First-principles data

[ωB97X-D3(BJ)] the gas-phase abstraction CoH(PF3)4 + OH → Co(PF3)4 + H2O: Hirshfeld charge on the Co in the first product = -0.24 e, O-H distance (new bond in the second product) = 0.96 Å, O-H Mayer bond order (new bond in the second product) = 1.00, Hirshfeld charge on the O in the second product = -0.33 e